Relaxed structures from a DFT study of Sn on P's site in GaP (F-43m)

They can include metastable forms, forms that only their symmetry keeps from distorting, and reference structures, such as a clean host or a free molecule. Many lattices were held, and may come from another functional. Learned potentials proposed many of the starting structures, and made any amorphous part.

A supercell with the defect (108 Ga, 107 P and 1 Sn atoms, charge -1), relaxed in r2SCAN:
216
Lattice="0 0 16.3558 0 16.3559 0 -16.3559 0 0" pbc="T T T"
Ga -10.906 0 -0.001
Ga -8.179 2.726 -0.001
Ga -2.723 2.716 0.003
Ga -13.6 2.756 0.005
Ga 0.001 5.45 0
Ga -5.452 5.453 -0.001
Ga -2.726 8.18 -0.001
Ga -5.482 10.874 0.005
Ga -0.002 10.913 0.002
Ga -13.639 13.632 0.002
Ga -8.175 13.629 -0.001
Ga -5.442 16.353 0.003
P -14.949 1.408 1.351
P -9.541 1.363 1.363
P -4.132 1.406 1.376
P -12.244 4.112 1.366
P -6.838 4.112 1.36
P -1.363 4.088 1.364
P -14.992 6.815 1.363
P -9.541 6.815 1.363
P -4.089 6.815 1.363
P -12.244 9.518 1.36
P -6.838 9.518 1.366
P -1.363 9.542 1.363
P -14.95 12.224 1.374
P -4.134 12.223 1.351
P -9.541 12.267 1.363
P -12.268 14.993 1.363
P -6.814 14.993 1.363
Sn -1.365 14.994 1.361
Ga -8.175 0.001 2.727
Ga -10.903 2.727 2.728
Ga -0.002 2.717 2.724
Ga -5.481 2.755 2.721
Ga -2.727 5.45 2.727
Ga -13.629 5.453 2.728
Ga -8.187 5.461 2.728
Ga -10.896 8.17 2.728
Ga -5.452 8.177 2.728
Ga 0 8.181 2.727
Ga -13.601 10.875 2.72
Ga -8.179 10.904 2.728
Ga -2.724 10.913 2.723
Ga -10.906 13.63 2.726
Ga -5.443 13.632 2.724
Ga -13.639 16.354 2.724
Ga -2.806 0.08 2.809
Ga -16.276 13.55 2.806
P -12.267 1.362 4.088
P -6.82 1.369 4.094
P -1.375 1.408 4.134
P -14.994 4.09 4.088
P -9.542 4.091 4.092
P -4.094 4.094 4.095
P -12.265 6.815 4.092
P -6.817 6.816 4.092
P -1.363 6.815 4.09
P -14.988 9.537 4.094
P -9.541 9.539 4.092
P -4.088 9.541 4.088
P -1.352 12.224 4.132
P -12.263 12.262 4.094
P -6.815 12.268 4.088
P -14.95 14.982 4.132
P -9.541 14.993 4.089
P -4.134 15.005 4.134
Ga -0.003 -0.002 5.443
Ga -2.724 13.633 5.443
Ga -10.903 0.002 5.453
Ga -13.631 2.724 5.45
Ga -8.18 2.728 5.454
Ga -2.721 2.757 5.482
Ga -16.354 5.454 5.453
Ga -10.905 5.452 5.453
Ga -5.454 5.454 5.454
Ga -13.629 8.176 5.453
Ga -8.178 8.179 5.453
Ga -2.728 8.177 5.453
Ga -10.902 10.903 5.453
Ga -5.451 10.906 5.45
Ga -0.005 10.875 5.481
Ga -13.601 13.635 5.481
Ga -8.179 13.628 5.453
Ga -5.482 16.352 5.482
P -14.994 1.362 6.815
P -9.542 1.366 6.817
P -4.094 1.369 6.82
P -12.267 4.089 6.815
P -6.816 4.09 6.816
P -1.359 4.113 6.838
P -14.989 6.815 6.817
P -9.541 6.815 6.816
P -4.092 6.816 6.817
P -12.266 9.54 6.816
P -6.815 9.542 6.814
P -1.366 9.518 6.837
P -14.988 12.262 6.819
P -9.541 12.264 6.817
P -4.088 12.268 6.815
P -12.244 14.996 6.837
P -6.838 14.989 6.838
P -1.363 14.993 6.814
Ga -13.629 0.002 8.179
Ga -8.187 0.003 8.187
Ga -2.726 0.001 8.176
Ga -16.354 2.727 8.179
Ga -10.905 2.727 8.177
Ga -5.454 2.728 8.18
Ga -13.629 5.451 8.177
Ga -8.178 5.452 8.178
Ga -2.729 5.461 8.187
Ga -16.354 8.17 8.186
Ga -10.904 8.178 8.178
Ga -5.454 8.179 8.178
Ga -13.628 10.903 8.179
Ga -8.178 10.903 8.177
Ga -2.728 10.903 8.179
Ga -10.895 13.628 8.186
Ga -5.453 13.628 8.179
Ga 0.001 13.629 8.175
P -12.265 1.366 9.54
P -6.817 1.366 9.542
P -1.363 1.364 9.541
P -14.989 4.091 9.541
P -9.541 4.09 9.541
P -4.092 4.091 9.542
P -12.266 6.815 9.541
P -6.816 6.815 9.541
P -1.363 6.815 9.541
P -14.989 9.539 9.541
P -9.541 9.54 9.541
P -4.092 9.539 9.54
P -12.265 12.264 9.541
P -6.817 12.264 9.54
P -1.363 12.266 9.541
P -14.992 14.993 9.541
P -9.541 14.993 9.541
P -4.089 14.993 9.541
Ga -10.895 0.003 10.895
Ga -5.452 0.002 10.903
Ga 0.001 0.001 10.907
Ga -13.628 2.727 10.902
Ga -8.177 2.727 10.905
Ga -2.728 2.727 10.903
Ga -16.354 5.461 10.895
Ga -10.904 5.452 10.904
Ga -5.453 5.451 10.905
Ga -13.628 8.179 10.904
Ga -8.178 8.178 10.904
Ga -2.729 8.169 10.895
Ga -16.354 10.903 10.902
Ga -10.905 10.903 10.904
Ga -5.454 10.902 10.902
Ga -13.629 13.628 10.902
Ga -8.187 13.628 10.895
Ga -2.726 13.629 10.906
P -1.366 4.112 12.244
P -1.359 9.518 12.243
P -12.244 14.989 12.244
P -6.838 14.996 12.244
P -14.988 1.368 12.262
P -9.54 1.366 12.265
P -4.087 1.361 12.267
P -12.266 4.09 12.266
P -6.814 4.088 12.268
P -14.989 6.816 12.264
P -9.541 6.815 12.266
P -4.092 6.814 12.265
P -12.267 9.541 12.267
P -6.816 9.539 12.266
P -14.994 12.268 12.266
P -9.541 12.264 12.265
P -4.094 12.262 12.262
P -1.363 14.993 12.267
Ga -8.179 0.002 13.63
Ga -10.902 2.727 13.629
Ga -5.45 2.724 13.632
Ga -0.005 2.755 13.601
Ga -13.629 5.454 13.629
Ga -8.177 5.451 13.629
Ga -2.728 5.453 13.63
Ga -16.354 8.177 13.629
Ga -10.905 8.179 13.628
Ga -5.453 8.176 13.629
Ga -13.631 10.905 13.631
Ga -8.18 10.902 13.628
Ga -2.721 10.874 13.6
Ga -10.903 13.628 13.629
Ga -5.481 13.635 13.601
Ga -0.002 13.632 13.638
Ga -13.6 16.351 13.6
Ga -2.723 16.353 13.639
P -1.351 1.406 14.95
P -1.375 12.222 14.948
P -14.949 15.005 14.948
P -4.132 14.981 14.95
P -12.262 1.368 14.988
P -6.814 1.361 14.995
P -14.988 4.094 14.988
P -9.54 4.091 14.99
P -4.087 4.088 14.995
P -12.265 6.815 14.99
P -6.817 6.814 14.99
P -1.363 6.815 14.992
P -14.994 9.541 14.994
P -9.541 9.539 14.99
P -4.094 9.536 14.988
P -12.267 12.268 14.994
P -6.82 12.262 14.987
P -9.541 14.993 14.992
Ga -16.274 0.08 16.276
Ga -2.806 13.547 16.275
Ga -10.895 5.461 16.353
Ga -13.629 8.177 16.354
Ga -8.187 8.169 16.353
Ga -10.903 10.903 16.354
